Calculated properties

An ordered alloy with C on 1 of 16 Ge sites in Ge (Fd-3m) (neutral Ge15C cell of symmetry F-43m, in shear on (111) along [11-2], other stresses relaxed) was studied in DFT (r2SCAN), where its interatomic distance of the Ge-Ge neighbours stretched most by the load at 17.5% strain in shear equals 2.560 Å, its interatomic distance of the Ge-Ge neighbours stretched most by the load at 21% strain in shear equals 2.586 Å, its interatomic distance of the Ge-Ge neighbours stretched most by the load at 24.5% strain in shear equals 2.616 Å, its interatomic distance of the Ge-Ge neighbours stretched most by the load at 28% strain in shear equals 2.647 Å, its interatomic distance of the Ge-Ge neighbours stretched most by the load at 31.5% strain in shear equals 2.687 Å and its interatomic distance of the Ge-Ge neighbours stretched most by the load at 35% strain in shear equals 2.719 Å.